Computed values

1. B8Ba23HgO24Sb8 (space group #156): HSEsol calculated Eg 1.28 eV
2. LiP3 (space group #63): r²SCAN+rVV10 bulk modulus B0 43 GPa
3. BIn2O12P3 (space group #176): r²SCAN net spin moment 0.00 μ_B/atom
4. BaLi2P2Sr (space group #164): HSE06 calculated Eg 1.68 eV